{"formula": "cubic CsOs2O6", "sg": "Fd-3m", "case": "+2% uniaxial deformation along [001]", "xc": "DFT-PBE", "DOS near EF (about ±0.4 eV) [states/eV per atom]": 0.657, "strain energy Es [meV per atom]": 3.192, "uniaxial stress (tension positive) [GPa]": 3.559}
{"formula": "trigonal ZrWMo4N6", "sg": "P3m1", "xc": "MS2", "DOS near EF (about ±0.4 eV) [states/eV per atom]": 0.405}